Compound	Space group	Case	Theory	Remark	log₁₀ c_v for 50% C trapping at 100 °C (c_v in vacancies per host atom)	log₁₀ c_v for 50% C trapping at 400 °C (c_v in vacancies per host atom)	log₁₀ c_v for 50% C trapping at 800 °C (c_v in vacancies per host atom)
Ni2Si	No. 62	one C atom captured by the Ni monovacancy, the lowest of the inequivalent Ni sites	r²SCAN+rVV10 on rescaled r²SCAN geometries	not checked against measurements	-6.8	-4.2	-3.0
CoAl	No. 221	one C atom captured by the Co monovacancy	r2SCAN meta-GGA	not checked against measurements; run without spin, though r2SCAN would give the crystal moments	-6.6	-4.1	-3.0
Ni3Si	No. 221	one C atom captured by the Ni monovacancy	RPBE on rescaled r²SCAN geometries	not checked against measurements	-6.8	-4.2	-3.0
AuAl2	No. 225	one C atom captured by the Al monovacancy	r²SCAN+rVV10 on rescaled r²SCAN geometries	not checked against measurements	-20.6	-11.9	-7.8